With PBEsol, we obtain for Ag₂MoPd₅ (I4/mmm) (remark: doubtful: it relaxed to a cell whose proportions differ from the given one's by over 8%) an average volume per atom of 15.1 Å³/atom.
With PET-OMat-S (machine-learned potential), we obtain for Co₄NiPt (P6/mmm) an average volume per atom of 11.9 Å³/atom.